DFT results

compound & space group & case & method & remark & result \\
\hline
CdAt2 & R-3m & under 1.5 GPa pressure & r2SCAN+D3(BJ) & - & V/N 36.6 A^3/atom \\
SrZrNi2 & P4/mmm & - & HSE06 & without LO-TO splitting & top zone-centre optical mode 200 cm-1 \\
RbScO2 & R-3m & - & PBEsol & doubtful & harmonic average of the effective mass of holes over crystal directions 1.046 mₑ \\
RuAl7 & P2/m & - & PBEsol & - & V/N 15.3 A^3/atom \\
ordered Hf0.5Ti1.5N & Amm2 & - & r2SCAN & - & average DOS within approximately ±0.2 eV of the Fermi level 0.445 states/eV per atom \\
AgGaI4 & I-4 & under 3 GPa pressure & PBEsol & - & calculated bandgap energy 1.73 eV \\
Ga3In2N4Sb & Imm2 & - & PET-MAD-S 1.6 (machine-learned potential) & - & lowest zone-center optical phonon frequency (negative if imaginary) 35.50 cm-1 \\
Pb2CuZnO4 & P4/mmm & - & r2SCAN & - & average DOS within approximately ±0.2 eV of the Fermi level 0.104 states/eV per atom \\